DFT results

Within PET-OMat-S (machine-learned potential), Sr2HfPbO6 (P4/mmm) (at 6 GPa) is found to have an arithmetic mean of the Voigt and Reuss shear moduli of 81.61 GPa, a VRH Young's modulus of 209.8 GPa, an elastic stiffness constant C11 of 268.6 GPa, an elastic stiffness constant C12 of 139.4 GPa, an elastic stiffness constant C13 of 82.54 GPa and an elastic stiffness constant C33 of 320.9 GPa.
Within SevenNet-0 (machine-learned potential), TiMo2SnTe8 (C2/m) is found to have an arithmetic mean of the Voigt and Reuss shear moduli of 5.30 GPa and a VRH Young's modulus of 14.48 GPa.